At the GGA-PBEsol level, Al₂GaIn₂BAs₆ [Cm, no. 8] shows a ΔH_mix relative to Ga₃Al₂BAs₆ (Cm) and In₃Al₂BAs₆ (Cm) of -12.79 meV atom⁻¹.